r2SCAN run on SrMgAu5 (space group I-4m2) finished: mean Bader effective charge Q_B of Sr = 1.46 e, mean Bader effective charge Q_B of Mg = 1.62 e, mean Bader effective charge Q_B of Au = -0.62 e
r2SCAN run on KYP2S7 (space group P21/c) finished: mean Bader effective charge Q_B of K = 0.86 e, mean Bader effective charge Q_B of Y = 2.06 e, mean Bader effective charge Q_B of P = 1.64 e, mean Bader effective charge Q_B of S = -0.89 e
r2SCAN run on intermetallic Ba2Au5Ga3 (space group P-4m2) finished: mean Bader effective charge Q_B of Ba = 1.36 e, mean Bader effective charge Q_B of Au = -0.59 e, mean Bader effective charge Q_B of Ga = 0.07 e
r2SCAN run on Ba3InGa4 (space group C2/m) finished: mean Bader effective charge Q_B of Ba = 1.16 e, mean Bader effective charge Q_B of In = -1.06 e, mean Bader effective charge Q_B of Ga = -0.61 e